Computed values

r²SCAN+D3(BJ) gives triclinic C₁₂H₂₄N₂Se₂ (No. 2) a calculated Eg of 1.7 eV.

HLE17 predicts that orthorhombic ordered In₀.₆Ga₀.₄P₀.₄As₀.₆ (No. 44) ((010) plane strained biaxially by -3.6%) has a calculated Eg of 0.4 eV.

HSE06 gives monoclinic Nb₂Mo₅ intermetallic (No. 12) ((001) plane strained biaxially by -1.5%) a calculated Eg of 0.0 eV.

r²SCAN0 predicts that tetragonal Nb₂Co₂GaBi intermetallic (No. 122) has a calculated Eg of 2.1 eV.

PBEsol predicts that hexagonal Bi1 K4 Na2 Sb1 (No. 187) (uniaxially strained by -2.4% along [11̄00]) has a calculated Eg of 0.2 eV.

evGW0@r²SCAN predicts that orthorhombic ordered Hf₀.₇₅Zr₀.₂₅O₂ (No. 38) ((001) plane strained biaxially by +1%) has a calculated Eg of 6.2 eV.

GW (G0W0 from PBEsol) gives Rh4P4Se3S (R3) a calculated Eg of 1.9 eV.

OFR2 gives VPt3Zn2 (P4/mmm) (+1.6% biaxial strain in the (001) plane, other dimensions held) a calculated Eg of 0.0 eV.